compound & space group & system & theory & remark & defect formation energy [eV] \\
\hline
Na2LiTlCl6 & R3 & neutral Li-on-Tl antisite, 40-atom cell, from the pure elements & AM05 & doubtful: it includes the strain energy of another functional's geometry & 0.80 \\
triclinic Cr1 O12 Te1 W2 & P1, No. 1 & neutral O self-interstitial, 32-atom supercell, referenced to the pure elements & HSE06 & - & 1.55 \\
rhombohedral Mg3 Pb4 S3 Se4 & R3m, No. 160 & neutral Pb vacancy (site 1 of 4), 42-atom supercell, referenced to the pure elements & optB88-vdW & doubtful: it includes the strain energy of another functional's geometry & 1.85 \\
tetragonal Hf1 Mg1 Pt14 & P4/mmm, No. 123 & neutral Pt vacancy (site 1 of 5), 32-atom supercell, referenced to the pure elements & r2SCAN+D3(BJ)-ATM & doubtful: it includes the strain energy of another functional's geometry & 0.87 \\
hexagonal Ni1 P1 Y1 & P63/mmc, No. 194 & neutral Ni on the Y site (site 1 of 2), 36-atom supercell, referenced to the pure elements & HSE06 & doubtful: it includes the strain energy of another functional's geometry & 4.42 \\
triclinic Mo1 Ti5 & P-1, No. 2 & neutral Mo vacancy, 36-atom cell, Mo-rich growth conditions & HSE06 & doubtful: it includes the strain energy of another functional's geometry & 2.66 \\
monoclinic Cd1 S4 Se2 Zn5 & Pm, No. 6 & neutral S on the Se site (site 1 of 2), 24-atom supercell, referenced to the pure elements & WC & doubtful: it includes the strain energy of another functional's geometry & -0.17 \\
rhombohedral Al1 F6 Fe1 & R-3, No. 148 & neutral Al vacancy, 32-atom supercell, referenced to the pure elements & vdW-DF-C09 & doubtful: it includes the strain energy of another functional's geometry & 11.60 \\
monoclinic C1 N4 Nb2 Zr3 & Cm, No. 8 & neutral C on the N site (site 1 of 4), 30-atom supercell, referenced to the pure elements & SevenNet-l3i5 (machine-learned potential) & - & 0.87 \\
rhombohedral Br6 Cu2 Te1 & R-3, No. 148 & neutral Cu vacancy, 36-atom supercell, referenced to the pure elements & r2SCAN+D4 & - & 0.36 \\
tetragonal Al2 Au4 Mn1 & I4/mmm, No. 139 & neutral Al vacancy, 28-atom supercell, referenced to the pure elements & N12 & doubtful: it includes the strain energy of another functional's geometry & 1.55 \\
orthorhombic Ca2 Pd1 Rh1 Sn4 & Amm2, No. 38 & neutral Ca on the Rh site, 32-atom supercell, referenced to the pure elements & r2SCAN+SOC & doubtful: it includes the strain energy of another functional's geometry & 2.14 \\
orthorhombic B2 Co5 Si1 & Fmmm, No. 69 & neutral B on the Si site, 32-atom supercell, referenced to the pure elements & PET-OMat-S (machine-learned potential) & - & 1.00 \\
TeSe2 & - & neutral Te vacancy in a sheet, 36-atom cell, Se-rich & PBEsol+D3 & doubtful: it includes the strain energy of another functional's geometry & 3.96 \\
trigonal Ga2 Mg3 Pd1 Y3 & P31m, No. 157 & neutral Y self-interstitial, 27-atom supercell, referenced to the pure elements & PET-OMat-S (machine-learned potential) & doubtful: a label or description may not fit the structure that was computed & 2.54 \\
Ba2SnGe & P21/m & neutral Ba vacancy (next to 8 Ba, 3 Ge and 4 Sn), 32-atom cell, from the pure elements & r²SCAN & - & 2.25 \\
Ru3GeSi2 & P4/mmm & neutral Ru vacancy (14-fold site), 24-atom cell, from the pure elements & PBEsol & - & 2.02 \\
CaCo3B2 & P6/mmm & neutral B vacancy, 36-atom cell, from the pure elements & r2SCAN+rVV10 & - & 2.30 \\
CaAu7 & Fm-3m & neutral Au interstitial, 32-atom cell, Ca-rich & MACE-MPA-0 (machine-learned potential) & - & 1.66 \\
trigonal ordered Ta0.25Nb1.75N & P3m1, No. 156 & neutral Nb on the Ta site, 48-atom supercell, referenced to the pure elements & r²SCAN & - & -0.03 \\
monoclinic ordered MgGa1.5Al0.5O4 & C2/m, No. 12 & neutral interstitial Li, 28-atom supercell, referenced to the pure elements & optB86b-vdW & doubtful: it includes the strain energy of another functional's geometry & 2.37 \\
hexagonal Ir6 Ta1 W1 & P-6m2, No. 187 & neutral interstitial H, 24-atom supercell, referenced to the pure elements & SevenNet-l3i5 (machine-learned potential) & - & 1.32 \\
tetragonal Al4 Pt1 Si1 & P4/mmm, No. 123 & neutral Pt on the Al site, 24-atom supercell, referenced to the pure elements & PBEsol & - & -0.60 \\
tetragonal La8 Sn5 Te1 & I-4, No. 82 & neutral Sn vacancy (site 2 of 2), 28-atom supercell, referenced to the pure elements & LDA & doubtful: it includes the strain energy of another functional's geometry & 3.20 \\